According to DFT-r2SCAN, the (1 1 1) facet of fcc Zr has a surface energy of 1.64 J/m2. Experimentally, Zr (α (hcp), P63/mmc) has a mean surface energy of 1.9 J/m².